First-principles data

Formula & Case & Method & Remark & Result \\
\hline
AlInAs2 (100) [zincblende (110)]/HfS3 (001) interface & - & r2SCAN+rVV10 with HSE06 band edges & - & valence offset (film less substrate) 1.37 eV; conduction offset (film less substrate) 0.834 eV \\
P-4m2 AlGaAs2(100) [zincblende (110)] on Pm-3m SrZrO3(110) & - & r2SCAN+rVV10 & - & work of separation 1.93 J/m²; shortest distance across 1.78 Å; interface dipole 1.97 eV \\
MoSTe on Mo0.5W0.5S2 & - & r2SCAN+rVV10 with HSE06 band edges & - & electron barrier from the lower sheet into the upper 0.693 eV \\
Nb2B3 (010) grown on AuSn (10-10) & - & r2SCAN+rVV10 & - & work of separation 2.84 J/m²; shortest distance across 2.67 Å; contact potential -0.223 eV \\
Au on Cd2SeTe(001) & - & r2SCAN with HSE06 band edges & this method failed a lab check: a barrier's change between two contacts on one III–V crystal; this method failed a lab check: a barrier's change between two nitrides or other such compounds on Si or Ge & electron barrier 0.214 eV; hole barrier 0.883 eV \\
LaSe (100) grown on NdSe (100) & - & r2SCAN+rVV10 & - & work of separation 1.51 J/m²; shortest distance across 2.98 Å; contact potential -0.233 eV \\
zinc-blende GaN & (110)-oriented surface & r2SCAN+rVV10 & - & surface energy 2.26 J/m2 \\
fcc Co (100) grown on CuInS2 (103) & - & r2SCAN+rVV10 & this method failed a lab check: work of separation & work of separation 2.09 J/m² \\